Computed values

Within PBE0-D3(BJ)//ωB97X-D3(BJ), the gas-phase oxidative addition of CH3CH2I to Rh(Me-amd)(CO), giving Rh(Me-amd)(C2H5)I(CO) (Me-amd: N,N'-dimethylacetamidinate) (remark: the same calculation in ωB97M-V missed its lab check on transition metals' reaction enthalpies) is found to have a reaction enthalpy at 298 K of -179.7 kJ/mol.

Hf(N(CH3)2)4 + SiH2Cl2 → Hf(N(CH3)2)3(SiHCl2) + HN(CH3)2 (silylation, gas phase) was studied in ωB97M-V//ωB97X-D3(BJ) (remark: not checked against measurements), where its reaction enthalpy at 298 K equals 63.3 kJ/mol, its Gibbs energy of reaction at 100 °C and 1 bar equals 63.8 kJ/mol, its Gibbs energy of reaction at 200 °C and 1 bar equals 63.8 kJ/mol, its Gibbs energy of reaction at 300 °C and 1 bar equals 63.8 kJ/mol and its Gibbs energy of reaction at 400 °C and 1 bar equals 63.8 kJ/mol.

Within PBE0-D3(BJ)//ωB97X-D3(BJ), the gas-phase MeCp protonolysis MeCpPtMe3 + PH3 → Pt(CH3)3(PH2) + MeCpH (MeCpH: 1-methylcyclopentadiene) (remark: the same calculation in ωB97M-V missed its lab check on transition metals' reaction enthalpies; a species has a lower, rearranged form) is found to have a reaction enthalpy at 298 K of 111.3 kJ/mol.

Within PBE0-D3(BJ)//ωB97X-D3(BJ), the bimolecular gas-phase insertion step GeH2 + PtCl2(CO)2 → Pt(GeH2Cl)Cl(CO)2 (remark: the same calculation in ωB97M-V missed its lab check on transition metals' reaction enthalpies) is found to have a reaction enthalpy at 298 K of -274.9 kJ/mol.

the homogeneous gas reaction in which NiCl2 oxidatively adds N2H4 to afford Ni(NH2)2Cl2 was studied in r2SCAN-D4//ωB97X-D3(BJ) (ωB97X-V for some structures) (remark: the same calculation in ωB97M-V missed its lab check on transition metals' reaction enthalpies; spin-contaminated; a species has a lower, rearranged form; the path may end in a higher isomer of the product), where its reaction enthalpy at 298 K equals -57.2 kJ/mol.

the gas-phase ligand-exchange reaction WOCl4 + GeH4 → WH(O)Cl3 + GeH3Cl was studied in PBE0-D3(BJ)//ωB97X-D3(BJ) (remark: not checked against measurements), where its reaction enthalpy at 298 K equals 12.0 kJ/mol.

Within PW6B95-D3(BJ)//ωB97X-D3(BJ), the gas-phase ligand-exchange reaction BBr3 + BCl3 → BBr2Cl + BBrCl2 (remark: not checked against measurements) is found to have a reaction enthalpy at 298 K of 0.6 kJ/mol.

Within CCSD(T)//ωB97X-D3(BJ), the gas-phase oxidative addition PtCl2(CO)2 + SiHCl3 → PtH(SiCl3)Cl2(CO)2 (remark: the same calculation in ωB97M-V missed its lab check on transition metals' reaction enthalpies) is found to have a reaction enthalpy at 298 K of 26.3 kJ/mol.